DFT results

When nitrogen at the (20-21)[1-210] symmetric tilt grain boundary in hcp ruthenium (one solute per 0.72 nm² of boundary area) is calculated with PBEsol (remark: only its sign in r2SCAN was checked against measurements), the Δ(2γ_int) per solute atom in the Rice-Wang model, solute in the as-cleaved position (negative = embrittling) is -1.45 eV.

When hydrogen at the coincidence-lattice interface of copper (111) with the (0001) face of β-phase Si3N4 (0.50 nm² of interface per solute atom, surface cell ratio 9:1, relative rotation 0°, residual Si3N4 strain -0.3% / -0.3%) is calculated with RPBE (remark: the same calculation in r2SCAN missed its lab check; an idealized interface, with no sites tried inside the Si3N4; the fracture surfaces are metastable; the conductor would break within itself first; includes a transfer of charge that parted faces wouldn't have), the Rice-Wang embrittlement energy per solute atom, signed negative for embrittlers and positive for cohesion enhancers, solute ending up on the Si3N4 fracture surface is -0.83 eV.

When Sn at the Σ13 (510)[001] symmetric tilt grain boundary in bcc Mo (one solute atom per 0.76 nm²) is calculated with r2SCAN (remark: only its sign was checked against measurements), the Δ(2γ_int) per solute atom in the Rice-Wang model, solute in the as-cleaved position (negative = embrittling) is -1.65 eV and the change in ideal work of separation per area, solute remaining where cleavage leaves it is -0.35 J m-2.

When Mo at the Σ11 (113)[1-10] symmetric tilt grain boundary in fcc Cu (one solute atom per 0.85 nm²) is calculated with RPBE (remark: only its sign in r2SCAN was checked against measurements), the Δ(2γ_int) per solute atom in the Rice-Wang model, solute in the as-cleaved position (negative = embrittling) is 0.93 eV.

When P_Ni at the (101) twin boundary of MnP-type NiSi (one solute per 1.01 nm² of boundary area) is calculated with r2SCAN (remark: not checked against measurements; the fracture surfaces are metastable), the Rice-Wang embrittlement energy per solute atom, signed negative for embrittlers and positive for cohesion enhancers, solute at its lowest-energy site on either fracture surface is -1.65 eV, the change in work of separation per unit area (solute at its most stable site on either fracture surface) is -0.26 J m-2 and the surface binding energy of the solute with respect to a substitutional site in bulk NiSi, most stable site on either fracture surface, negative for binding is -3.62 eV.

When O at the Ir(111)/TiN(111) coincidence interface with Ti-terminated TiN (1.02 nm² of interface per solute atom, surface cell ratio 16:13, relative rotation 13.9°, residual TiN strain 0.8% / 0.8%) is calculated with RPBE (remark: the same calculation in r2SCAN missed its lab check; an idealized interface, with no sites tried inside the TiN; the conductor would break within itself first), the Rice-Wang embrittlement energy per solute atom, signed negative for embrittlers and positive for cohesion enhancers, solute ending up on the TiN fracture surface is -4.27 eV.

When interstitially dissolved F at the [1-10] symmetric tilt Σ3 (111) grain boundary in CsCl-type NiAl (one solute per 0.57 nm² of boundary area) is calculated with RPBE (remark: not checked against measurements), the Rice-Wang embrittlement energy per solute atom, signed negative for embrittlers and positive for cohesion enhancers, solute at its lowest-energy site on either fracture surface is -3.24 eV.

When Ag substituting for Al at the Σ3 (112)[1-10] symmetric tilt grain boundary in RuAl with the CsCl structure (one solute per 0.87 nm² of boundary area) is calculated with RPBE (remark: not checked against measurements; a lower, rearranged form isn't counted), the Δ(2γ_int) per solute atom in the Rice-Wang model, solute in the as-cleaved position (negative = embrittling) is -1.06 eV.